{"formula": "tantalum(III) nitride", "sg": "No. 187", "case": "vacancy-assisted Fe migration, on N's site, paired with a vacancy of N", "xc": "r²SCAN", "remark": "not checked against measurements; may not be converged with the cell's size", "Eb(solute–vacancy), with Eb > 0 for attraction [eV]": 2.67}
{"formula": "ruthenium monoaluminide", "sg": "No. 221", "case": "vacancy-assisted Sc migration, starting from Sc on Ru's site and a vacancy of Ru, whose lowest pair has Sc moved to Al's site", "xc": "r²SCAN", "remark": "not checked against measurements; the host rearranges differently round the pair and the lone vacancy", "Eb(solute–vacancy), with Eb > 0 for attraction [eV]": 0.14}